Simulation summary

Within DFT (PBEsol), Rb2TlInO4 in P2/m, monoclinic (+2% biaxial strain in the (010) plane) is found to have a lowest q = 0 optical phonon frequency ν_opt (minus sign if imaginary) of 65.74 cm-1, an average ε∞ of 4.683 and an isotropically averaged refractive index n(λ → ∞) of 2.164.